Computed values

| Compound | System | Theory | Remark | E_ad (negative values indicate attraction to the surface) [eV] |
|---|---|---|---|---|
| SiMe3(OMe) adsorbed on β-Si3N4(0001) with 6.0 NH2 and 6.0 NH per nm² | coverage 0.67 per nm², intact | r²SCAN+rVV10 | not checked against measurements | -0.49 |
| TiCl4 on hydroxylated rutile SnO2(110) (4.7 terminal OH, 4.7 bridging OH per nm²) | molecular adsorption, coverage 0.78 nm⁻² | HSE06-D3//r²SCAN+rVV10 | not checked against measurements; depends on the slab's thickness | -1.24 |